## Al₈As₄P₃Sb in Pm
HISS results
calculated max. energy gap near EF: 1.839 eV
calculated electronic gap between occupied and empty levels: 1.839 eV

## HfTeH2 in R3m, neutral H vacancy (site 1 of 2), 64-atom cell
TASK results
calculated max. energy gap near EF: 1.057 eV
calculated electronic gap between occupied and empty levels: 0.000 eV